First-principles data

According to DFT-PBEsol, InGeAlTe3 [P3m1] has a Voigt-Reuss-Hill Poisson ratio ν_VRH of 0.296, a speed of sound (longitudinal, polycrystalline) of 3.381 km s⁻¹, a polycrystalline transverse sound velocity of 1.821 km s⁻¹ and a ΘD (elastic) of 202.2 K.
At the DFT-PBEsol level, CuAuMnGeSe₄ [I4̄] shows a Voigt-Reuss-Hill Poisson ratio ν_VRH of 0.388.
At the SG4 level, MgCu₄Tl [F4̄3m] shows a Voigt-Reuss-Hill Poisson ratio ν_VRH of 0.367, a speed of sound (longitudinal, polycrystalline) of 4.022 km s⁻¹, a polycrystalline transverse sound velocity of 1.841 km s⁻¹ and a ΘD (elastic) of 254.0 K.
At the DFT-PBEsol level, Al₂CoRh₃Ni₂ [Fmmm] shows a Voigt-Reuss-Hill Poisson ratio ν_VRH of 0.313, a speed of sound (longitudinal, polycrystalline) of 6.110 km s⁻¹, a polycrystalline transverse sound velocity of 3.188 km s⁻¹ and a ΘD (elastic) of 460.8 K.
At the hybrid DFT (HSE06) level, Sc₂GaAl [Fm3̄m] shows a Voigt-Reuss-Hill Poisson ratio ν_VRH of 0.272.
At the DFT-PBEsol level, NaBSiS₄ [I4̄] (remark: doubtful: two programs disagree under PBEsol) shows a Voigt-Reuss-Hill Poisson ratio ν_VRH of 0.300, a polycrystalline transverse sound velocity of 2.978 km s⁻¹ and a ΘD (elastic) of 365.5 K.
According to DFT (LDA), MgSnF₆ [Fm3̄m] has a Voigt-Reuss-Hill Poisson ratio ν_VRH of 0.298, a speed of sound (longitudinal, polycrystalline) of 6.281 km s⁻¹, a polycrystalline transverse sound velocity of 3.371 km s⁻¹ and a ΘD (elastic) of 457.6 K.
According to BEEF-vdW, SrMg4Sc [F-43m] has a Voigt-Reuss-Hill Poisson ratio ν_VRH of 0.262, a speed of sound (longitudinal, polycrystalline) of 5.011 km s⁻¹, a polycrystalline transverse sound velocity of 2.844 km s⁻¹ and a ΘD (elastic) of 313.6 K.
At the DFT-PBEsol level, Mg₂FeH₆ [Fm3̄m] (under 20 GPa pressure) shows a Voigt-Reuss-Hill Poisson ratio ν_VRH of 0.250, a speed of sound (longitudinal, polycrystalline) of 9.076 km s⁻¹, a polycrystalline transverse sound velocity of 5.238 km s⁻¹ and a ΘD (elastic) of 954.8 K.
According to DFT-PBEsol, Sc₂ZrO [Cmmm] has a Voigt-Reuss-Hill Poisson ratio ν_VRH of 0.286, a speed of sound (longitudinal, polycrystalline) of 5.956 km s⁻¹, a polycrystalline transverse sound velocity of 3.259 km s⁻¹ and a ΘD (elastic) of 420.6 K.
At the DFT (r2SCAN) level, NaCl-type SrO shows a Voigt-Reuss-Hill Poisson ratio ν_VRH of 0.236, a speed of sound (longitudinal, polycrystalline) of 5.902 km s⁻¹, a polycrystalline transverse sound velocity of 3.469 km s⁻¹ and a ΘD (elastic) of 442.9 K. Measurements on it find a Poisson's ratio of 0.21 (cubic, 293 K, polycrystal average from single-crystal data), a longitudinal speed of sound of 5.674 km/s (rock salt, single crystal, 300 K, Hill average from single-crystal constants, ultrasonic pulse), a transverse speed of sound of 3.43 km/s (300 K, Hill average of single-crystal elastic constants) and a Debye temperature of 438.5 K (rock salt, 296 K, from elastic constants, Hill average of single-crystal elastic constants, ultrasonic pulse).
According to DFT-PBEsol, V6IrAu [Pm-3] has a Voigt-Reuss-Hill Poisson ratio ν_VRH of 0.301, a speed of sound (longitudinal, polycrystalline) of 5.952 km s⁻¹, a polycrystalline transverse sound velocity of 3.176 km s⁻¹ and a ΘD (elastic) of 443.2 K.
According to DFT-PBEsol, AuNi2 [I4/mmm] has a Voigt-Reuss-Hill Poisson ratio ν_VRH of 0.365, a speed of sound (longitudinal, polycrystalline) of 4.506 km s⁻¹, a polycrystalline transverse sound velocity of 2.076 km s⁻¹ and a ΘD (elastic) of 298.8 K.
At the DFT-PBEsol level, HfRuCoGa [F4̄3m] shows a Voigt-Reuss-Hill Poisson ratio ν_VRH of 0.295, a speed of sound (longitudinal, polycrystalline) of 5.323 km s⁻¹, a polycrystalline transverse sound velocity of 2.872 km s⁻¹ and a ΘD (elastic) of 395.9 K.
At the SG4 level, Na₃SeO₄H [P4̄3m] shows a Voigt-Reuss-Hill Poisson ratio ν_VRH of 0.313, a speed of sound (longitudinal, polycrystalline) of 4.573 km s⁻¹, a polycrystalline transverse sound velocity of 2.385 km s⁻¹ and a ΘD (elastic) of 325.3 K.
According to DFT-PBEsol, Nb₆PtAl [Pm3̄] has a Voigt-Reuss-Hill Poisson ratio ν_VRH of 0.314, a speed of sound (longitudinal, polycrystalline) of 5.668 km s⁻¹, a polycrystalline transverse sound velocity of 2.953 km s⁻¹ and a ΘD (elastic) of 383.0 K.